First-principles data

1. single helium atom on a pristine suspended single-layer 1H-MoTe$_2$ membrane, at the top of the permeation barrier: r2SCAN+rVV10 maximum atomic displacement in the sheet 0.23 angstrom, energy penalty for distortion of the host sheet 0.67 eV, total magnetic moment μ$_{tot}$ (spin contribution) 0.00 μ_B, largest antiparallel atomic moment, magnitude in the PAW sphere 0.57 μ_B, maximum atomic magnetic moment, absolute value integrated over the PAW sphere 0.57 μ_B
2. OH-terminated m-ZrO$_2$(-111) (4.5 bridging OH nm⁻²), C atom (bonded to 3 H and C) of intact adsorbed SiMe3(OEt), areal coverage of 0.75 per square nanometer: PBEsol ΔSCF on r2SCAN+rVV10 geometries (remark: not checked against measurements; a bond of the surface opens) core-level C 1s binding-energy shift (relative to C bonded to 3 H and C in gaseous SiMe3(OEt)) -0.32 eV